crystal  case  theory  remark  result
non-crystalline Al2O3 with 7.2 surface OH groups per square nanometer  reaction C2H5S* + H2 → EtSH + H* at a full inhibitor layer of ethanethiol (bound by EtSH + OH* → C2H5S* + H2O; 4.5 per nm²), 1.11 nm² supercell, gas pressure 10 Pa  transition-state theory on rev-vdW-DF2//r²SCAN+rVV10  r2SCAN+rVV10 missed its lab check on layers' densities and losses; an approximate top, which may be no true saddle; one patch of a glass that a learned potential made; the slab has a lower form  log10 of the net turnover frequency in s⁻¹ at 150 °C, neglecting competing reactions -15.2; log10 of the net turnover frequency in s⁻¹ at 250 °C, neglecting competing reactions -11.8; log10 of the net turnover frequency in s⁻¹ at 350 °C, neglecting competing reactions -9.6; log10 of the net turnover frequency in s⁻¹ at 450 °C, neglecting competing reactions -8.0
amorphous SiO2 with 4.1 OH per nm², carrying the product of O-H* + Ru(dmpd)2 → O-Ru(dmpd)* + Hdmpd  reaction Ru(dmpd)* + H2 → RuH(dmpd)* + H* (with that H on an atom that held the fragment), 1.45 nm² cell, gas at 10 Pa  transition-state theory on HSE06-D3(BJ)//r²SCAN+rVV10  not checked against measurements; one patch of a glass that a learned potential made; the precursor's own reaction is doubtful; the product can fall back, so it assumes a further step that takes 1 s; the slab has a lower form  log10 of the net turnover frequency in s⁻¹ at 150 °C, neglecting competing reactions -10.8; log10 of the net turnover frequency in s⁻¹ at 250 °C, neglecting competing reactions -10.8; log10 of the net turnover frequency in s⁻¹ at 350 °C, neglecting competing reactions -10.7; log10 of the net turnover frequency in s⁻¹ at 450 °C, neglecting competing reactions -10.7
non-crystalline HfO2 with 6.7 surface OH groups per square nanometer  reaction CH3S* + H* → MeSH at a full inhibitor layer of methanethiol (bound by MeSH + OH* → CH3S* + H2O; 3.3 per nm²), 1.19 nm² supercell  transition-state theory on HSE06-D3(BJ)//r²SCAN+rVV10  r2SCAN+rVV10 missed its lab check on layers' densities and losses; an unconfirmed saddle; one patch of a glass that a learned potential made; with estimated vibrations  log10 of the net turnover frequency in s⁻¹ at 150 °C, neglecting competing reactions -9.0; log10 of the net turnover frequency in s⁻¹ at 250 °C, neglecting competing reactions -4.0; log10 of the net turnover frequency in s⁻¹ at 350 °C, neglecting competing reactions -0.6; log10 of the net turnover frequency in s⁻¹ at 450 °C, neglecting competing reactions 1.8
4H-SiC(0001) surface with one OH group bonded to each topmost Si  reaction Mo(CO)6 → Mo(CO)5* + CO, 0.98 nm² supercell, gas pressure 10 Pa  transition-state theory on optB88-vdW//r²SCAN+rVV10  r2SCAN+rVV10 missed its lab check on sticking probabilities; on the hexagonally stacked one of this polytype's two terraces  log10 of the net turnover frequency in s⁻¹ at 150 °C, neglecting competing reactions -11.4; log10 of the net turnover frequency in s⁻¹ at 250 °C, neglecting competing reactions -9.1; log10 of the net turnover frequency in s⁻¹ at 350 °C, neglecting competing reactions -7.6; log10 of the net turnover frequency in s⁻¹ at 450 °C, neglecting competing reactions -6.4
clean Ru(0001)  reaction MoCl5 → MoCl4* + Cl* at a full inhibitor layer of butanal (bound by butanal → C4H7O* + ½ H2; 3.8 per nm²), less one molecule per cell,, 1.57 nm² supercell, gas pressure 10 Pa  transition-state theory on optB88-vdW//r²SCAN+rVV10  not checked against measurements; from a constrained structure, not a true saddle; the inhibitors move aside, over an unknown barrier; the product can fall back, so it assumes a further step that takes 1 s; with estimated vibrations  log10 of the net turnover frequency in s⁻¹ at 250 °C, neglecting competing reactions -0.4; log10 of the net turnover frequency in s⁻¹ at 400 °C, neglecting competing reactions -0.2; log10 of the net turnover frequency in s⁻¹ at 550 °C, neglecting competing reactions 0.0
amorphous Ta2O5 with 4.7 OH per nm²  reaction O-H* + HfCl4 → O-HfCl3* + HCl at a full inhibitor layer of acetylacetone (enol) (bound by Hacac + OH* → C5H7O2* + H2O; 3.1 per nm²), less one molecule per cell,, 1.27 nm² cell, gas at 10 Pa  transition-state theory on ωB97M-V//r²SCAN+rVV10  not checked against measurements; from a constrained structure, not a true saddle; one patch of a glass that a learned potential made; the slab has a lower form; with estimated vibrations  log10 of the net turnover frequency in s⁻¹ at 150 °C, neglecting competing reactions 1.7; log10 of the net turnover frequency in s⁻¹ at 250 °C, neglecting competing reactions 3.7; log10 of the net turnover frequency in s⁻¹ at 350 °C, neglecting competing reactions 4.1
amorphous WO3 with 4.1 × 10¹⁴ OH/cm² (model of W native oxide)  reaction BuSH → SBu* + H* (by S-H scission; BuSH = butanethiol), 1.46 nm² supercell, gas pressure 10 Pa  transition-state theory on r²SCAN+rVV10  this method missed its lab check on sticking probabilities; one patch of a glass that a learned potential made; the product can fall back, so it assumes a further step that takes 1 s; with estimated vibrations  log10 of the net turnover frequency in s⁻¹ at 150 °C, neglecting competing reactions -9.7; log10 of the net turnover frequency in s⁻¹ at 250 °C, neglecting competing reactions -10.4; log10 of the net turnover frequency in s⁻¹ at 350 °C, neglecting competing reactions -10.9; log10 of the net turnover frequency in s⁻¹ at 450 °C, neglecting competing reactions -11.2
amorphous Si3N4 slab terminated by F (4.3 per nm²) and NH (4.3 per nm²)  reaction RuO4 → RuO3* + O* (with further changes of bonds, opening one of the surface's Si-N bonds), 1.16 nm² supercell, gas pressure 10 Pa  transition-state theory on HSE06-D3(BJ)//r²SCAN+rVV10  r2SCAN+rVV10 missed its lab check on sticking probabilities; a higher saddle may lie on the way; an unconfirmed saddle; an upper limit; its edge-sharing tetrahedra may be unusually reactive; one patch of a glass that a learned potential made; other bonds change too; the slab has a lower form; with estimated vibrations  log10 of the net turnover frequency in s⁻¹ at 150 °C, neglecting competing reactions -7.9; log10 of the net turnover frequency in s⁻¹ at 250 °C, neglecting competing reactions -6.5; log10 of the net turnover frequency in s⁻¹ at 350 °C, neglecting competing reactions -5.4; log10 of the net turnover frequency in s⁻¹ at 450 °C, neglecting competing reactions -4.6